Simulation summary

r2SCAN predicts that CaAuInAl (C2/m) has a mean interband ε2 from 800 to 2500 nm of 27. r2SCAN predicts that Pt$_{2}$CoGa (I4/mmm) has a mean interband ε2 from 800 to 2500 nm of 20. r2SCAN gives V3MnAl2 (P4mm) a mean interband ε2 from 800 to 2500 nm of 20. r2SCAN gives HfTi$_{2}$Ag (P4/mmm) a mean interband ε2 from 800 to 2500 nm of 44. r2SCAN gives Cu$_{2}$AgAu$_{4}$ (Pbam) a mean interband ε2 from 800 to 2500 nm of 25. r2SCAN predicts that Ca3Pd2Sb3 (Cmcm) has a mean interband ε2 from 800 to 2500 nm of 11. r2SCAN gives Ca$_{2}$Pd$_{6}$SiP (Pmmn) a mean interband ε2 from 800 to 2500 nm of 26. r2SCAN predicts that Pd2InS3 (P-3m1) has a mean interband ε2 from 800 to 2500 nm of 26. r2SCAN gives TaMnFe$_{2}$C (P4/mmm) a mean interband ε2 from 800 to 2500 nm of 30. r2SCAN predicts that ScNb$_{2}$Pt$_{9}$ (P4/mmm) has a mean interband ε2 from 800 to 2500 nm of 30. r2SCAN gives ZrV (P4/nmm) a mean interband ε2 from 800 to 2500 nm of 40. r2SCAN predicts that Heusler GdCu$_{2}$In has a mean interband ε2 from 800 to 2500 nm of 26.